Calculated properties

HSE06@PBE predicts that Te3MoO12 (space group R-3) (+1% biaxial strain in the (0001) plane) has a calculated E_g of 3.08 eV. r2SCAN meta-GGA gives Na₃V₆N₁₁ (space group P4bm) (-3% uniaxial strain parallel to [100]) a reciprocal of the direction-averaged inverse hole effective mass of 1.691 m0, a ΔE vs. the undeformed cell of 2.927 meV per atom and a stress along the uniaxial loading direction (positive for tension) of -2.189 GPa. HSEsol gives beta-germanium(II) telluride a calculated lowest direct bandgap of 0.590 eV. HSE06@PBE gives rubidium hexafluoroarsenate(V) (space group R-3) a calculated lowest direct bandgap of 8.178 eV. DFT (PBE) gives In₃Ga₄P₇ (space group R3m) a calculated E_g of 0.80 eV. DFT (PBEsol) predicts that C15 ScNi₂ has an electronic DOS in a window of about ±0.2 eV centered on the Fermi energy of 0.725 states/eV per atom, a G_H of 71.40 GPa, a VRH-averaged elastic modulus E of 186.4 GPa, an elastic stiffness c11 of 229.0 GPa, an elastic stiffness c12 of 124.6 GPa and an elastic stiffness c44 of 88.09 GPa. DFT (PBE) predicts that Ti3Pt3Ge2Si (space group P3m1) (+1% biaxial strain in the (0001) plane) has a mean atomic volume of 17.9 A^3/atom. r2SCAN meta-GGA predicts that Au2CuSn3 (space group P-3m1) (+2% uniaxial strain along [1-100], other dimensions held) has an electronic DOS in a window of about ±0.4 eV centered on the Fermi energy of 0.331 states/eV per atom. DFT (PBE) predicts that BiVN₂F₂ (space group Cmmm) has a largest F–ligand distance in the first coordination shell of 2.111 angstrom. HSE06@PBE gives InGa₂AlAs₄ (space group P-4m2) (-2.4% uniaxial strain parallel to [100]) a calculated E_g of 1.09 eV. LAK predicts that Mo2RhCoAl4 (space group R-3m) (at 12 GPa) has a net magnetic moment μ of 0.60 μB/atom. DFT (PBEsol) gives CaPbTi₂S₆ (space group P4/mmm) (lattice fixed to that of SrPbTi₂S₆) a ⟨d_NN⟩ of 2.544 angstrom and an average distance from the Ca site to its 12 nearest neighbors of 3.317 angstrom. r2SCAN+rVV10 predicts that Pb₂MgS₂Se (space group P-3m1) (+3% (0001) biaxial strain) has a mean atomic volume of 24.9 A^3/atom. DFT (PBE) predicts that Al₂NP (space group P3m1) has a mean atomic volume of 15.2 A^3/atom. PET-MAD-S 1.6+D3(BJ) (machine-learned potential) gives a sheet of BiSb3Se2Te4 (-0.5% biaxial strain in its plane) a ΔE vs. the undeformed cell of 0.371 meV per atom and an average in-plane stress (tensile positive) of -0.377 N/m. HSE06@PBE predicts that Pb₂ZrSiO₆ (space group Amm2) has a calculated lowest direct bandgap of 3.279 eV. PBE+D3(BJ) predicts that NbSSe (space group P-6m2) (+3% strain along [0001], no Poisson relaxation) has a ΔE vs. the undeformed cell of 2.657 meV per atom and a stress along the uniaxial loading direction (positive for tension) of 1.538 GPa. MACE-MPA-0+D3(BJ) (machine-learned potential) predicts that bulk Janus 3R-MoSSe (-3% (0001) biaxial strain) has a mean atomic volume of 17.9 A^3/atom. DFT-LDA predicts that LuZn₃PAs₂ (space group P-6m2) (-1% uniaxial strain parallel to [0001]) has an average Poisson strain of 0.105 %. DFT (PBE) predicts that MgMnOTe (space group Pm) has a mean atomic volume of 17.1 A^3/atom. MACE-MPA-0 (machine-learned potential) predicts that Ni2SiGe (space group Pmc21) (-1.5% uniaxial strain along [010]) has a mean atomic volume of 12.8 A^3/atom. DFT (PBE) gives a two-dimensional crystal of chromium ditelluride a vacuum work function of 5.20 eV. rev-vdW-DF2 predicts that W₃HfS₈ (space group P-6m2) (lattice fixed to that of W₃VS₈) has an electronic DOS in a window of about ±0.4 eV centered on the Fermi energy of 0.128 states/eV per atom. DFT (PBEsol) gives InSc₂AlO₆ (space group R3) (biaxially strained by +1.5% in the (0001) plane, cell otherwise fixed) a conduction-band effective mass of 0.44 m0. rev-vdW-DF2 gives InGa₅N₆ (space group Cm) (lattice fixed to that of InAl₅N₆) a calculated E_g of 1.59 eV. PET-OMat-S+D3(BJ) (machine-learned potential) gives ScBiSe2Te (space group R3m) a mean atomic volume of 26.9 A^3/atom. DFT (PBEsol) gives a sheet of Hf4MoSe10 a ⟨d_NN⟩ of 2.613 angstrom, a vertical height h between the lowest and highest atoms of 3.318 angstrom, a lattice parameter along the a axis of 3.589 angstrom, a lattice constant b of 31.15 angstrom and an average distance from the Mo site to its 6 nearest neighbors of 2.582 angstrom. PET-OMAD-S+D3(BJ) (machine-learned potential) gives In₂TeSe (space group P3m1) a mean atomic volume of 29.9 A^3/atom. GFN1-xTB (tight binding) gives W₄S₅Se₃ (space group Pm) (ordered Pm structure with 25% unlike-atom pairs) a mean atomic volume of 17.7 A^3/atom. DFT (PBEsol) gives HfSi₂N₄ (space group Cc) (-3.6% uniaxial strain parallel to [100]) a calculated E_g of 1.86 eV. HSE06+D3(BJ) gives wurtzite gallium mononitride (+1% (0001) biaxial strain) a calculated E_g of 2.86 eV. In the lab, unstrained GaN (P63mc) shows a band gap of 3.36 eV (bulk). r2SCAN meta-GGA predicts that Ca₃Hf₃Al₂C₂ (space group P-4m2) (remark: doubtful: it includes the strain energy of another functional's geometry) has an E_f of -0.21 eV per atom.